At the rev-vdW-DF2 level, the band of the O-H stretch of hydrogen-bonded OH bonded to two Hf (the higher in wavenumber of 2 such; one mode per cell) at the reacting site after the step O-H* + MoO2Cl2 → O-MoO2Cl* + HCl on hydroxylated monoclinic HfO2(001), with 7.6 bridging OH per nm² (1.1 nm² cell) (remark: the product may have lower forms) shows a ⟨d⟩ of the stretching bonds of 1.000 Å. According to r²SCAN on r²SCAN+rVV10 geometries, a C atom (in C4H12NSi; bonded to 2 H, N and C; one of 2 alike) of the adsorbed product of the step O-H* + SiH2(NEt2)2 → O-SiH2(NEt2)* + HNEt2 on hydroxylated anatase TiO2(001), with 4.7 terminal OH per nm² (coverage 0.78 per nm²) (remark: the real surface's full reconstruction is left out; the product may have lower forms) has an initial-state Bader charge of C (no core hole) of 0.43 e, a QTAIM charge of C in the presence of the core hole, including the hole's charge of -0.72 e and a screening electrons gained by the adsorbate with the core hole (Bader count, which overstates charge transfer) of 0.08. At the HSE06 on r²SCAN+rVV10 geometries level, polar orthorhombic (Pca21) Hf0.5Zr0.5O2 with La on 6.25% of the cation sites and Cl on 3.12% of the anion sites (stress-free, one quasi-random Hf15Zr15La2O62Cl2 cell, uniform polarization reversal with oxygen crossing the cation planes, through Pbcm) shows a calculated Eg (at the transition state) of 5.15 eV. According to DFT (r2SCAN), an ordered alloy with scandium at a site fraction x = 1/16 on the tungsten sublattice of W (Im-3m) (W15Sc (Pm-3m), neutral cell) has an average cell edge a reduced to the host unit cell of 3.175 Å. According to G0W0@ωB97X-D3(BJ)//ωB97X-D3(BJ), gaseous Ru(CO)3(NMe3) (name: tricarbonyl(trimethylamine)ruthenium) (remark: not checked against measurements) has an IE of occupied level 7, numbered from the top with degenerate levels merged of 14.2 eV, an IE of occupied level 8, numbered from the top with degenerate levels merged of 14.5 eV, an IE of occupied level 9, numbered from the top with degenerate levels merged of 14.9 eV, an IE of occupied level 10, numbered from the top with degenerate levels merged of 14.9 eV, an IE of occupied level 11, numbered from the top with degenerate levels merged of 15.2 eV and an IE of occupied level 12, numbered from the top with degenerate levels merged of 17.0 eV. According to rev-vdW-DF2, the conversion of adsorbed Ir(acac)3 into adsorbed Ir(CH3C(O)CC(CH3)O)(acac)2 plus adsorbed H on Ir(111) covered beforehand with 3.7 CH3 per nm² (1.61 nm² cell, acac: acetylacetonate) (remark: this method missed its lab check on clean surfaces' barriers; any barrier to entering the layer is left out) has an apparent activation energy relative to the gas-phase reactant of -1.06 eV. According to r²SCAN+rVV10 + harmonic transition-state theory on rescaled rev-vdW-DF2 geometries and vibrations, outward diffusion of O at the stepped Ru(10-15) surface (the most weakly bound atom of an adsorbed layer of 14.8 O atoms/nm² (15 per cell), with the others left on the surface, from its most stable site up to 2.15 Å deep to that on the surface) (remark: not checked against measurements; the highest saddle may be that of a move along the surface) has a decadic logarithm of the 200 °C rate coefficient in s⁻¹ of 5.4, a decadic logarithm of the 300 °C rate coefficient in s⁻¹ of 6.7 and a decadic logarithm of the 400 °C rate coefficient in s⁻¹ of 7.7. According to HSE06 ΔSCF on r²SCAN+rVV10 geometries, an F atom (bonded to C, and to Al of the surface) of intact adsorbed hexafluorobutadiene on bare AlN (10-10) substrate (surface coverage 1.08 nm⁻²) (remark: its lab check passed, but had no case like this; at best metastable, as a reacted form is lower) has a F 1s binding energy (referenced to the vacuum level of the adsorbate-free surface, calibrated to one measured line) of 692.92 eV. According to HISS, Cu on Ga's site in zinc-blende GaAs (F-43m) (net spin 1 μB at charge -1 and 0 μB at charge -2) has a mass-weighted displacement ΔQ between charge states -1 and -2 of 1.98 amu^½ Å and a maximum ionic displacement between the -1 and -2 charge states of 0.07 Å. According to rev-vdW-DF2//r²SCAN+rVV10, SiH2(NEt2)2 adsorbed on fluorinated bixbyite Y2O3(111), with 3.1 bridging F per nm² (undissociated, 0.52 molecules/nm²) (remark: not checked against measurements) has an adsorption energy (negative if bound) of -1.58 eV. According to hybrid DFT (HSE06), low-density amorphous InGaZnO4 (5.53 g/cm³) containing one interstitial N2 molecule (mean over sites next to voids) (remark: a learned potential made the glass; not checked against measurements; a lower hop is often missed; one hop doesn't show how mobile it is) has a lowest single-hop diffusion barrier for N2 (q = 0) of 1.85 eV. At the BEEF-vdW on rev-vdW-DF2 geometries level, an ordered monolayer of the alcohol C12H26O (R-OH → RO* + H*, R = dodecyl, H* on a surface anion) on adsorbate-free α-Al2O3(1-102) (2.74 molecules/nm², 2 per cell) (remark: not checked against measurements) shows a ΔE_rxn per molecule (vs uncoated surface + gas, negative if favourable) of -2.09 eV. At the r²SCAN on r²SCAN+rVV10 geometries level, a C atom (bonded to H, O and 2 C) of intact adsorbed iPrOH on hydroxylated hexagonal La2O3(0001) with a surface OH concentration of 10.0 × 10¹⁴ cm⁻² (surface coverage 0.83 nm⁻²) (remark: one of several forms of this termination; the surface is metastable, as it has a lower form) shows an initial-state Bader charge of C (no core hole) of 0.58 e. At the rev-vdW-DF2 level, the band of the antisymmetric Ti-Cl stretch of Cl bonded to Rh and Ti (one mode per cell) at the reacting site before the step TiCl3* → TiCl2* + Cl* (earlier: TiCl4 dissociates at its bond to Cl) on bare rhodium (111) substrate (computational cell 1.0 nm² in area) (remark: such values missed their lab check in r2SCAN+rVV10) shows a ν̃_harm of 360 cm-1. At the DFT (PBEsol) level, the band of the bend of CH bonded to two C and Hf (mixed with the C-C stretch of CH bonded to two C and Hf; the 3rd highest in wavenumber of 6 such; 2 modes per cell) at the reacting site before the step O-Hf(C5H5)(NMe2)(OH)* + H2O → O-Hf(C5H5)(OH)2* + HNMe2 (earlier: HfCp(NMe2)3 binds at O-H and loses NMe2 as HNMe2, then H2O replaces the grafted group's NMe2 with OH, releasing HNMe2) on α-cristobalite SiO2(101) with a single-silanol density of 4.9 nm⁻² (computational cell 1.6 nm² in area) (remark: not checked against measurements) shows an out-of-plane IR intensity per cell of 0.8 km/mol. At the ωB97M-V/SMD//B3LYP-D4 with no outer waters level, the aqueous species CuF2(H2O)4⁺ (octahedral triplet, two unpaired electrons) shows an energy of the highest occupied molecular orbital of -12.233 eV, a LUMO energy (may be a diffuse state) of -3.249 eV, a continuum solvation energy of -407.7 kJ mol⁻¹ and a dipole moment in the center-of-mass frame of 12.27 D.